Calculated properties

ωB97M-V//ωB97X-D3(BJ) gives the gas-phase dissociation Nb(tBu)Cl4⁺ (in loosely held pieces) → Nb(tBu)Cl3 + Cl⁺ (remark: not checked against measurements) a 0 K dissociation energy of 8.41 eV.
ωB97M-V//ωB97X-D3(BJ) gives the gas-phase dissociation La(NH2)(OEt)2⁻ → La(NH2)(OEt)⁻ + OEt (remark: not checked against measurements; a structure keeps a stray imaginary mode) a 0 K dissociation energy of 4.37 eV.